Computed values

Formula & Space group & Theory & Result \\
\hline
chalcopyrite silver indium ditelluride & - & r²SCAN & isotropic shear modulus μ (Hill approximation) 14.28 GPa; Young's modulus (Voigt–Reuss–Hill average) 38.46 GPa; elastic constant C11 53.22 GPa; elastic constant C12 35.59 GPa; elastic constant C13 36.20 GPa; elastic constant C33 53.00 GPa \\
In4Se5S3 & Cm & rVV10 & isotropic shear modulus μ (Hill approximation) 14.38 GPa; Young's modulus (Voigt–Reuss–Hill average) 38.04 GPa; maximum zone-centre phonon frequency ω_max of the modelled cell 342.9 cm⁻¹; ΔH_mix relative to InSe2 (C2/m) and InS2 (C2/m) 12.87 meV atom⁻¹; Poisson's ratio (Hill) 0.323 \\